Simulation summary

Formula  Case  Theory  Remark  Result
initially bare 4H-SiC(11-20), after adsorbing 7.5 S per nm²  reaction S(g) → S(surface), 1.07 nm² cell  RPBE//r2SCAN+rVV10  r2SCAN+rVV10 missed its lab check on metals  mean reaction energy between zero coverage and this coverage -4.08 eV
Ge(110) with a full top-site H termination (one H per top Ge atom) after adsorbing 1.5 H per nm²  reaction 1/2 H2(g) → H(surface), 1.36 nm² surface cell  RPBE//r2SCAN+rVV10  r2SCAN+rVV10 missed its lab check on metals; a rebuilt layer, which a real surface needn't reach  mean reaction energy between zero coverage and this coverage 0.36 eV
partially Br-exchanged GaN(10-10) (6.1 OH per nm² replaced by Br), originally with one OH on each top Ga and one H on each top N  reaction OH(surface) + 1/2 Br2(g) → Br(surface) + 1/2 O2(g) + 1/2 H2(g), 0.99 nm² surface cell  rev-vdW-DF2//r2SCAN+rVV10  not checked against measurements  mean reaction energy between zero coverage and this coverage 1.60 eV
initially bare InP(110), after adsorbing 24.5 O per nm²  reaction O(g) → O(surface), 1.47 nm² cell  RPBE//r2SCAN+rVV10  r2SCAN+rVV10 missed its lab check on metals; a rebuilt layer, which a real surface needn't reach  mean reaction energy between zero coverage and this coverage -5.38 eV
structurally rearranged, initially clean (001) face of monoclinic ZrO2 that has adsorbed 8.4 HCl molecules per square nanometer  reaction HCl(g) → HCl(surface, split or whole), 1.07 nm² surface cell  HSE06//r2SCAN+rVV10  not checked against measurements; a rebuilt layer, which a real surface needn't reach  mean reaction energy between zero coverage and this coverage -1.16 eV; average reaction energy from 5.6 per nm² to this coverage -0.72 eV
Si(111) with a full top-site F termination (one F per top Si atom) after adsorbing 6.9 F per nm²  reaction 1/2 F2(g) → F(surface), 1.15 nm² surface cell  RPBE//r2SCAN+rVV10  r2SCAN+rVV10 missed its lab check on metals; a rebuilt layer, which a real surface needn't reach  mean reaction energy between zero coverage and this coverage -3.43 eV; average reaction energy from 5.2 per nm² to this coverage -3.44 eV
C54-TiSi2(001), restructured from the clean surface, after adsorbing 11.5 N per nm²  reaction N(g) → N(surface), 1.57 nm² surface cell  rev-vdW-DF2//r2SCAN+rVV10  not checked against measurements; a rebuilt layer, which a real surface needn't reach  mean reaction energy between zero coverage and this coverage -6.68 eV
initially bare ZrN(100), after adsorbing 7.2 I per nm²  reaction 1/2 I2(g) → I(surface), 0.84 nm² cell  rev-vdW-DF2//r2SCAN+rVV10  not checked against measurements  mean reaction energy between zero coverage and this coverage -1.80 eV; average reaction energy from 4.8 per nm² to this coverage -1.06 eV
rearranged form of fluorinated α-Al2O3(1-102), with terminal F and bridging F, after replacing 4.9 O per nm² by 2 F each  reaction O(surface) + F2(g) → 2 F(surface) + 1/2 O2(g), 1.22 nm² surface cell  rev-vdW-DF2//r2SCAN+rVV10  not checked against measurements; a rebuilt layer, which a real surface needn't reach  mean reaction energy between zero coverage and this coverage -4.50 eV
initially bare Nb(110), after adsorbing 9.8 F per nm²  reaction 1/2 F2(g) → F(surface), 0.92 nm² cell  RPBE//r2SCAN+rVV10  r2SCAN+rVV10 missed its lab check  mean reaction energy between zero coverage and this coverage -4.37 eV; average reaction energy from 6.5 per nm² to this coverage -4.30 eV
initially unpassivated rhodium (100) surface with chlorine adsorbed to an areal density of 20.9 atoms/nm²  reaction HCl(g) → Cl(surface) + 1/2 H2(g), 1.15 nm² surface cell  rev-vdW-DF2//r2SCAN+rVV10  r2SCAN+rVV10 missed its lab check; a rebuilt layer, which a real surface needn't reach; r2SCAN+rVV10's magnetism here may be an artefact  mean reaction energy between zero coverage and this coverage -0.32 eV
reconstructed clean β-Si3N4(0001) surface after adsorption of 2.7 Cl/nm²  reaction Cl(g) → Cl(surface), 1.50 nm² surface cell  r2SCAN+rVV10  not checked against measurements; a rebuilt layer, which a real surface needn't reach; its edge-sharing tetrahedra may be unusually reactive  mean reaction energy between zero coverage and this coverage -3.66 eV